Calculated properties

| compound | symmetry | system | functional | remark | lowest optical phonon at the zone centre (negative if imaginary) [cm⁻¹] |
|---|---|---|---|---|---|
| Al-Ru-Cu compound Al₂RuCu₂ | I4/mmm, No. 139 | - | MACE-MPA-0 (machine-learned potential) | - | 123.5 |
| Co-Cu-Al compound Co₂Cu₄Al | C2/m, No. 12 | - | EAM (force field) | doubtful: it relaxed to a cell whose proportions differ from the given one's by over 8% | 81.53 |
| Ru-Co-Ni-In compound RuCo₄NiIn₂ | R-3m, No. 166 | - | PET-OMat-S (machine-learned potential) | - | 71.03 |
| Au₂HgSiSSe₃ | Cm, No. 8 | - | MACE-MPA-0 (machine-learned potential) | - | 13.56 |
| Si₂H₂Cl₄ | P2₁/c, No. 14 | - | r²SCAN+rVV10 | - | 32.45 |
| chromium iron germanide CrFe₆Ge₆ | P6/mmm, No. 191 | - | PET-OMat-S (machine-learned potential) | - | 90.57 |
| C₂Cl₄N₃P | Cmcm, No. 63 | pressurized to 6 GPa | HSE06+D3(BJ) | - | 45.22 |
| Nb-Co-Ni-Al compound NbCoNiAl | F-43m, No. 216 | - | SevenNet-l3i5 (machine-learned potential) | - | -45.45 |
| Zr-Pd-Au-Tl compound ZrPdAuTl | F-43m, No. 216 | - | PET-OMat-S (machine-learned potential) | - | 69.56 |
| Hg₆TeS₅ | P31m, No. 157 | - | DFT-r2SCAN | - | 19.69 |
| tetragonal lanthanum oxide fluoride | - | - | DFT-PBEsol | - | 124.5 |
| strontium scandium fluoride SrScF₅ | Immm, No. 71 | - | PET-MAD-S 1.6 (machine-learned potential) | - | 20.78 |
| BaLaP₂O₈ | P-3m1, No. 164 | - | MACE-MPA-0 (machine-learned potential) | - | -61.79 |
| Pt-Rh-Al compound Pt₃Rh₃Al₂ | Pmmm, No. 47 | - | PET-OMat-S (machine-learned potential) | - | 65.76 |
| HgBiP | R3m | - | DFT-PBEsol | - | 36.74 |
| La2Li3AlGe4 | P-4m2 | - | PET-OMat-S (machine-learned potential) | - | -80.40 |
| InAl₅B₂N₈ | P3m1, No. 156 | - | PET-OMat-S (machine-learned potential) | - | 63.44 |
| RuIn2 | Fddd | - | MACE-MPA-0 (machine-learned potential) | - | 46.36 |
| C3H5NSe2 | P-1 | - | rVV10 | - | 36.64 |
| ordered Hg₀.₅Mg₀.₅Se | R3m, No. 160 | - | vdW-DF | - | 25.30 |
| strontium iron oxide SrFe₂O₆ | P6₃/mcm, No. 193 | - | DFT-PBEsol | not the ground state | 68.28 |
| ordered In₀.₅Al₀.₅S | R-3m, No. 166 | - | SevenNet-0 (machine-learned potential) | - | -67.94 |
| RbAgHgSe2 | I-4m2 | - | DFT-PBEsol | - | 36.70 |
| Ca-Ni-Al compound CaNi₂Al | P4/mmm, No. 123 | - | DFT-HSE06 | - | 128.7 |